First-principles data

Q: What does DFT-r2SCAN give for Zn5TeSe4 (R3m)?
A: The B/G is 2.12, the longitudinal speed of sound is 4.31 km s⁻¹, the transverse wave speed cT is 2.32 km s⁻¹, the average sound velocity is 2.59 km s⁻¹, the characteristic Debye temperature Θ is 268 K and the κph,min is 0.60 W/m·K.

Q: What does DFT-HSE06 give for Tl3OsBr7 (P1)?
A: The calculated minimum vertical gap between the valence and conduction bands is 1.36 eV.